First-principles data

According to LAK, rhombohedral Ni3Se2 (R32) (r2SCAN structure) has a product ρλ of resistivity and mean free path (constant mean free path, along a) of 17.1 ×10⁻¹⁶ Ω m², a product ρλ of resistivity and mean free path (constant mean free path, along c) of 18.1 ×10⁻¹⁶ Ω m² and a product ρλ of resistivity and mean free path (constant mean free path, from the conductivity's mean over directions) of 17.5 ×10⁻¹⁶ Ω m².

According to rev-vdW-DF2, an adlayer of atomic I on Ni-terminated δ-Ni2Si(100) (axes b < a < c) (1.05 nm² cell) (remark: not checked against measurements; at best metastable in rev-vdW-DF2; a forced packing, past saturation) has a mean formation energy per adsorbate (8.6 per nm², against I2(g)) of -1.02 eV.

At the CCSD(T)//ωB97X-D3(BJ) level, the gas-phase reaction HfCpCl3 + SiH3OH → Hf(OSiH3)CpCl2 + HCl (second reactant: a molecular model of a lone silanol, in its smallest model; surface modeled: silica) (remark: not checked against measurements) shows a reaction enthalpy at 298 K of -5.4 kJ/mol.

At the transition-state theory on PBE0-D3(BJ) level, the gas-phase reaction ZnMe(vinyl) → ZnHMe + C2H2 (remark: not checked against measurements) shows a log10 of the high-pressure rate constant in s⁻¹ (200 °C) of -13.4, a log10 of the high-pressure rate constant in s⁻¹ (300 °C) of -8.7 and a log10 of the high-pressure rate constant in s⁻¹ (400 °C) of -5.4.

According to LDA on rescaled PBEsol geometries, the (210) facet of tungsten disilicide (WSi2) (C11b structure, unreconstructed, vicinal to (110)) (remark: not checked against measurements) has a work function of 4.9 eV.

At the binary-encounter-Bethe (BEB) theory on Hartree-Fock orbitals with an ωB97M-V threshold level, gaseous TiPhCl3 (name: trichloro(phenyl)titanium) (remark: not checked against measurements; Hartree-Fock's electronic state may differ from DFT's) shows an electron-impact ionization rate coefficient (Maxwellian electrons, kT = 2 eV) of 5.2e-16 m³/s, an electron-impact ionization rate coefficient (Maxwellian electrons, kT = 3 eV) of 4.3e-15 m³/s, an electron-impact ionization rate coefficient (Maxwellian electrons, kT = 5 eV) of 3e-14 m³/s and an electron-impact ionization rate coefficient (Maxwellian electrons, kT = 10 eV) of 1.6e-13 m³/s.

At the HSEsol level, an interstitial H atom next to a Zn antisite on the Ga site in IGZO (InGaZnO4) (P2/m) (ordered cation sublattice, most stable configuration taken separately for each charge state) (remark: not checked against measurements) shows a lowest principal value of the elastic dipole (positive if it expands the crystal) (charge 0) of 5.3 eV, a middle principal value of the elastic dipole (positive if it expands the crystal) (charge 0) of 5.8 eV and a highest principal value of the elastic dipole (positive if it expands the crystal) (charge 0) of 9.1 eV.

At the LAK on r²SCAN geometries level, 4H-SiC (P63mc) with Ga on 6.25% of the Si sites (3.0×10²¹ cm⁻³) (periodic array of neutral dopants, site beside 4 C (hexagonal), at the undoped r2SCAN lattice, site symmetry 3m, no spin-orbit coupling) (remark: not checked against measurements; another form is close in energy, and other methods may prefer it; its carriers are neither clearly free nor bound; the valence band edge is ill-defined) shows a shift on doping of the lowest level into which the valence band edge splits of -0.331 eV, a spectral weight of the lowest level into which the valence band edge splits of 34 %, a shift on doping of the second-lowest level into which the valence band edge splits of 0.373 eV and a spectral weight of the second-lowest level into which the valence band edge splits of 62 %.

At the LAK on r²SCAN geometries level, ZnO (P63mc) with Si on 1.39% of the Zn sites (5.9×10²⁰ cm⁻³) (periodic array of neutral dopants, at the undoped r2SCAN lattice, no spin-orbit coupling) (remark: not checked against measurements) shows a Fermi level above the conduction band edge (undoped host with as many electrons in jellium) of 1.185 eV.

At the PBE0-D3(BJ)//ωB97X-D3(BJ) level, the gas-phase dissociative ionization e⁻ + AlMe(SH) → Al(SH)⁺ + CH3 + 2 e⁻ (remark: not checked against measurements) shows a thermochemical threshold energy at 0 K of 10.26 eV.

At the RPBE on r²SCAN+rVV10 geometries level, Pd adatom on freestanding h-BN monolayer with one missing hexagonal ring (six atoms) (remark: the same calculation in r2SCAN+rVV10 missed its lab check) shows a binding energy (at its deepest site, against the free atom, positive if bound) of 4.90 eV and an energy relative to an adatom on the pristine sheet (at its deepest site) of -4.42 eV.

According to rev-vdW-DF2, the bond-breaking step that turns adsorbed AlCl3 into adsorbed AlCl2 plus chlorine adatom on Al/Ir-terminated IrAl(110) (remark: this method missed its lab check; the saddle is mainly another motion than the bond's breaking) has an activation barrier from the adsorbed reactant of 0.26 eV and an energy of the transition state relative to the gas-phase reactant of -1.82 eV.

At the ωB97X-D3(BJ) level, gaseous CBr2 (name: dibromomethylene) shows a harmonic wavenumber (mode 1 of 3 in ascending order) of 208 cm-1, a harmonic wavenumber (mode 2 of 3 in ascending order) of 634 cm-1 and a harmonic wavenumber (mode 3 of 3 in ascending order) of 710 cm-1.

At the B3LYP-D4/C-PCM level, the first intermediate in the aqueous cleavage of the Ge-Cl bond of Ge(OH)3-Cl by OH⁻ (3 further explicit waters, etchant at 1 mol/L, associative path; at this point: adduct) shows a Ge-Cl distance (bond to the leaving group) of 2.386 Å.

At the ωB97X-D3(BJ) level, gaseous CH3CF2⁻ (singlet, anion of: 1,1-difluoroethyl radical) shows a Hirshfeld charge on each F atom of -0.24 e, a Hirshfeld charge on the C atom that bears no H of -0.30 e and a Hirshfeld charge on the CH3 group of -0.21 e.

At the r²SCAN+SOC level, Li2PtIn (F-43m) (remark: not checked against measurements) shows a product ρλ of resistivity and mean free path (constant mean free path) of 9.71 ×10⁻¹⁶ Ω m².